Computed values

Crystal, Case, Method, Remark, ΔE_ads relative to the clean surface (positive = weaker adsorption) [eV]
atomic O coadsorbed with Cp on Ru(0001) (Cp preadsorbed at 1.3 per nm²), 1.59 nm² cell, RPBE//rev-vdW-DF2, the same calculation in rev-vdW-DF2 missed its lab check on clean surfaces; the clean surface's cell may differ in width, 0.04
SiH4 adsorbed on Mo(110) precovered with 5.3 Cl per nm², 1.12 nm² cell, RPBE//rev-vdW-DF2, "the same calculation in rev-vdW-DF2 missed its lab check on clean surfaces; the layer rearranges into a higher form than its reference, and a lower one may exist; it may split as it lands; an adsorbed state may be short-lived", 1.00